Calculated properties

According to GGA-PBE, TiTaO4 (space group I-4m2) (ε_[100] = +2%, uniaxial) has a volume of 12.7 Å³/atom. At the SevenNet-l3i5 (machine-learned potential) level, Zn3Bi2 (space group Pn-3m) shows an energy of formation of 0.19 eV/atom. At the GGA-PBE level, Ni3Bi4 (space group C2/m) shows a lattice constant a of 13.02 Å, a lattice constant b of 4.185 Å, a lattice constant c of 5.795 Å, a density of 11.16 g/cm³, a mean distance to the nearest neighbour of 2.737 Å and a β of the conventional cell of 107.4 °. At the TPSS level, ThAu2Al2 (space group P4/nmm) (+1.5% biaxial strain in the (110) plane) shows a volume of 20.4 Å³/atom. According to LDA, CuBiO2 (space group R-3m) (remark: without LO-TO splitting) has a top optical phonon of 382 cm-1. At the GGA-PBEsol level, In4AlP2Sb3 (space group R3m) (+2.25% biaxial strain in the (0001) plane, other dimensions held) shows an energy relative to the unstrained cell of 10.55 meV/atom and a mean in-plane stress, positive in tension of 2.423 GPa. According to GGA-PBEsol, a nanosheet of As2S3 (uniaxial strain of -1% in the sheet plane, transverse to the shortest primitive vector) has an ionization energy of 5.75 eV. At the r²SCAN level, Fe2PtPd9 (space group P4/mmm) (fixed Fe2PtNi9 cell) shows a density of states within about 0.4 eV of the Fermi level of 0.711 states/eV per atom, a spin polarisation near the Fermi level of -23.81 % and a largest spin moment on one atom of 3.211 μB. At the PBE+U level, Li2EuGaF7 (space group Imma) shows an energy of formation of -3.32 eV/atom. According to MACE-MPA-0 (machine-learned potential), LaNdO3 (space group P3m1) has an elastic constant C44 of 61.42 GPa, a Poisson's ratio (Hill average) of 0.355, a longitudinal speed of sound in a polycrystal of 4.947 km/s, a transverse speed of sound in a polycrystal of 2.345 km/s and an elastic Debye temperature of 311.2 K. According to GGA-PBEsol, a nanosheet of GeBiSbS4 has a lattice constant a of 3.880 Å, a mean distance to the nearest neighbour of 2.682 Å, a height between the outermost atoms of 9.634 Å, a shortest distance from S to its first shell of neighbours of 2.649 Å and a longest distance from S to its first shell of neighbours of 2.950 Å. At the PBEsol+D3 level, In4NPAs2 (space group Pm) (ε_[010] = -2.4%, uniaxial) shows an energy relative to the unstrained cell of 3.520 meV/atom and a uniaxial stress, positive in tension of -1.888 GPa.